Q: What does hybrid DFT (HSE06) give for NiAgCu2 [I-4m2]?
A: The lowest optical phonon at the zone centre (negative if imaginary) is 122.1 cm⁻¹.

Task: estimate the DFT (r2SCAN) result for CuAlTe2 [R3m].
Answer: lowest optical phonon at the zone centre (negative if imaginary) 42.94 cm⁻¹

Task: estimate the DFT-PBEsol result for Zr2Ti2Ru [R-3m].
Answer: lowest optical phonon at the zone centre (negative if imaginary) 156.6 cm⁻¹

Task: estimate the DFT-PBEsol result for Zr3Zn2In [P4/mmm].
Answer: lowest optical phonon at the zone centre (negative if imaginary) 77.00 cm⁻¹

Q: What does HISS give for CaNiSi2 [R-3m]?
A: The lowest optical phonon at the zone centre (negative if imaginary) is 131.8 cm⁻¹.

Task: estimate the DFT-PBEsol result for IrNiCu [I4mm].
Answer: lowest optical phonon at the zone centre (negative if imaginary) 143.5 cm⁻¹

Q: What does DFT-PBEsol give for LaSr4 [R-3m]?
A: The lowest optical phonon at the zone centre (negative if imaginary) is 61.50 cm⁻¹.

Task: estimate the SevenNet-l3i5 (machine-learned potential) result for Sc2O2Se [P-3m1] (-3% axial strain along [0001] at fixed cross-section).
Answer: lowest optical phonon at the zone centre (negative if imaginary) 131.3 cm⁻¹

Task: estimate the DFT (r2SCAN) result for ZnO (under +1.5% shear between [1-100] and [11-20]).
Answer: lowest optical phonon at the zone centre (negative if imaginary) 91.17 cm⁻¹

Q: What does PET-MAD-S 1.6 (machine-learned potential) give for Ti2SiGe3 [P3m1] (remark: doubtful: it relaxed to a cell whose proportions differ from the given one's by over 8%)?
A: The lowest optical phonon at the zone centre (negative if imaginary) is -54.52 cm⁻¹.

Q: What does DFT (r2SCAN) give for SrAg2Ga [R-3m] (-1.6% uniaxial strain along [1-100])?
A: The lowest optical phonon at the zone centre (negative if imaginary) is 43.93 cm⁻¹.

Q: What does DFT-PBEsol give for TiRh4 [I4/mmm] (fixed CrRh4 cell)?
A: The lowest optical phonon at the zone centre (negative if imaginary) is 96.58 cm⁻¹.

Q: What does BEEF-vdW give for NbRh [P4/mmm] (+0.8% equibiaxial strain in (100))?
A: The lowest optical phonon at the zone centre (negative if imaginary) is 146.0 cm⁻¹.

Q: What does SevenNet-l3i5 (machine-learned potential) give for Cu3Ti-type Cu3Sn ((001) plane strained biaxially by +1.6%, remaining dimensions unchanged)?
A: The lowest optical phonon at the zone centre (negative if imaginary) is 70.21 cm⁻¹.

Q: What does DFT (r2SCAN) give for Ag2Ge4Sb5As [Cm]?
A: The lowest optical phonon at the zone centre (negative if imaginary) is 36.63 cm⁻¹.

Q: What does DFT (r2SCAN) give for Sc2Se3 [Immm] (ε_[010] = -0.5%, uniaxial)?
A: The lowest optical phonon at the zone centre (negative if imaginary) is 77.69 cm⁻¹.

Task: estimate the DFT (r2SCAN) result for AlB3P2Sb2 [Cmm2].
Answer: lowest optical phonon at the zone centre (negative if imaginary) 110.9 cm⁻¹

Q: What does DFT (r2SCAN) give for spinel Mg2GeO4?
A: The lowest optical phonon at the zone centre (negative if imaginary) is 212.4 cm⁻¹.

Q: What does PET-MAD-S 1.6+D3(BJ) (machine-learned potential) give for Li6Au2IBr3 [C2]?
A: The lowest optical phonon at the zone centre (negative if imaginary) is -26.43 cm⁻¹.

Q: What does hybrid DFT (HSE06) give for SrCuO6I [P312]?
A: The lowest optical phonon at the zone centre (negative if imaginary) is 121.6 cm⁻¹.

Q: What does DFT-PBEsol give for LaZrNbO6 [P312]?
A: The lowest optical phonon at the zone centre (negative if imaginary) is 63.50 cm⁻¹, the mean electronic relative permittivity is 4.799, the long-wavelength refractive index (mean over directions) is 2.191 and the birefringence (extraordinary less ordinary index) is -0.216.

Task: estimate the hybrid DFT (HSE06) result for SrAlF6 [Fm-3m] (+1.2% equibiaxial strain in (001)).
Answer: lowest optical phonon at the zone centre (negative if imaginary) 47.88 cm⁻¹

Task: estimate the HSE06+D3(BJ) result for In3GaSe2S2 [Cm] (external pressure of 6 GPa).
Answer: lowest optical phonon at the zone centre (negative if imaginary) 51.82 cm⁻¹

Q: What does PET-OMat-S (machine-learned potential) give for YAlN2 [P3m1]?
A: The lowest optical phonon at the zone centre (negative if imaginary) is 170.1 cm⁻¹.